Calculated properties

1. a (111) superlattice of perovskite SrTiO3 and BaTiO3, 1 and 3 cation planes in turn, stress-free: LDA (remark: not checked against measurements) energy relative to 0.25 perovskite SrTiO3 + 0.75 perovskite BaTiO3 21.7 meV per formula unit